Simulation summary

amorphous In-Zn oxide (In:Zn = 1:1), O atom (of a hydroxyl; neighbours Zn at 1.90 Å (which has 4 O), Zn at 2.03 Å (4 O), In at 2.35 Å (5 O); H at 1.002 Å; 1.0 Å from the defect) at interstitial H (charge +1; as a hydroxyl; nearest metals Zn at 2.5 Å, Zn at 2.5 Å, In at 2.7 Å, In at 3.0 Å and In at 3.0 Å)
functional: r2SCAN with a full core hole
remark: such values missed their lab check; a learned potential made the glass
O K-edge XAS onset shift vs. the same atom in the defect-free structure: 2.27 eV
O K-edge absorption centroid shift relative to the same atom without the defect: 1.04 eV

In-Zn-O in the amorphous phase (In:Zn at. ratio 1:5), O atom (neighbours Zn at 1.95 Å (which has 4 O), Zn at 1.98 Å (4 O), In at 2.13 Å (5 O), In at 2.28 Å (5 O); 2.48 Å from the defect) at an O vacancy (charge 0; the missing O was bonded to 2 In and 2 Zn; nearest metals Zn at 1.7 Å, In at 1.9 Å, In at 2.3 Å, Zn at 2.3 Å and Zn at 2.9 Å)
functional: r2SCAN with a full core hole
remark: such values missed their lab check; a learned potential made the glass; it may ionize in a larger cell
O K-edge XAS onset shift vs. the same atom in the defect-free structure: -0.15 eV
O K-edge absorption centroid shift relative to the same atom without the defect: -0.21 eV

amorphous InGaZnO4 of low density (5.24 g/cm³), O atom (neighbours Zn at 2.07 Å (which has 4 O), Zn at 2.07 Å (4 O), In at 2.09 Å (4 O), In at 2.21 Å (5 O); 2.73 Å from the defect) at an O vacancy (charge +2; the missing O was bonded to 2 In, 1 Ga and 1 Zn; nearest metals Zn at 1.9 Å, Ga at 2.0 Å, In at 2.3 Å, In at 3.1 Å and In at 3.6 Å)
functional: r2SCAN with a full core hole
remark: such values missed their lab check; a learned potential made the glass; includes a lasting rearrangement of the glass
O K-edge XAS onset shift vs. the same atom in the defect-free structure: 0.59 eV
O K-edge absorption centroid shift relative to the same atom without the defect: -0.01 eV

amorphous In-Ga-Zn-O (In:Ga:Zn = 2:1:1), O atom (neighbours In at 2.05 Å (which has 5 O), In at 2.09 Å (6 O), In at 2.19 Å (6 O); 2.94 Å from the defect) at an O vacancy (charge 0; the missing O was bonded to 1 In, 2 Ga and 1 Zn; nearest metals Ga at 1.6 Å, Ga at 1.6 Å, In at 2.2 Å, Zn at 2.4 Å and In at 3.7 Å)
functional: r2SCAN with half a core hole
remark: such values missed their lab check; a learned potential made the glass
O K-edge XAS onset shift vs. the same atom in the defect-free structure: -0.62 eV
O K-edge absorption centroid shift relative to the same atom without the defect: -0.04 eV